First-principles data

Formula, Symmetry, Method, Result
Sc2ZrSb3, "I4/mmm, No. 139", r2SCAN+rVV10, enthalpy of formation -1.0 eV atom⁻¹
C14H22N8O12, "P-1, No. 2", r2SCAN+rVV10 shifted to the HSE06 gap, threshold energy for direct absorption of 1 per micrometer 4.83 eV; calculated excess of the optical onset over the energy gap 0.63 eV; threshold energy for direct absorption of 10 per micrometer 5.43 eV; optical absorption coefficient for vertical transitions at a wavelength of 589 nm 0.00 per μm; limiting efficiency of a 0.5-micrometre-thick solar cell based on the direct absorption spectrum 0.0 %
anti-NiAs-type RhB, -, r2SCAN, ⟨q_Bader⟩(Rh) -0.09 e; ⟨q_Bader⟩(B) 0.09 e
Tl2Cu2ZrSe4, C2/m, r2SCAN, Vzz at the Tl nucleus -4.44 ×10²¹ V/m²; electric field gradient asymmetry η at the thallium nucleus 0.22; Vzz at the Cu nucleus 1.10 ×10²¹ V/m²; electric field gradient asymmetry η at the copper nucleus 0.38; modulus of the copper nuclear quadrupole coupling e²Qq/h 5.87 MHz; position of the highest-frequency peak in the copper NQR spectrum 3.01 MHz
Li4PTe, "P-1, No. 2", r2SCAN, smallest phosphorus–phosphorus separation d_min 2.30 Å; shortest Li–P bond length 2.46 Å; shortest Li–Te bond length 2.78 Å
YIn2, "Cmmm, No. 65", r2SCAN, enthalpy of formation -0.6 eV atom⁻¹
La2ScSb3, "C2/m, No. 12", r2SCAN+rVV10, enthalpy of formation -1.3 eV atom⁻¹
SrGeTeO6, "P312, No. 149", r2SCAN, m*_DOS (electrons) 0.49 m₀; effective density of states in the conduction band at room temperature 8.6e+18 per cm³; energy offset of the second conduction band from the first 2.82 eV; hole effective mass mp* 8.0 m₀; density-of-states mass md* for holes 22 m₀; effective density of states for holes at room temperature 2.5e+21 per cm³